Simulation summary

GGA-PBEsol run on triclinic Cu2MgO8P2 [P1], neutral missing copper atom (V_{Cu}) (site 2 of 2), 26-atom cell, from the pure elements finished: formation energy = 2.63 eV
r²SCAN run on trigonal C4MoSi2W(11-20) surface [P3m1], 6.2 Å film finished: mean density of states in a window of roughly ±0.2 eV centred on EF = 0.276 states/eV per atom